Formula  System  Functional  Remark  ΔE$_r$ (each adsorbed species calculated separately) [eV]
reaction C2* → 2 C* on Ru(0001) precovered with 11.8 F per nm²  A = 1.02 nm²  optB88-vdW//rev-vdW-DF2  not checked against measurements; the layer rearranges into a higher form than its reference, and a lower one may exist  0.03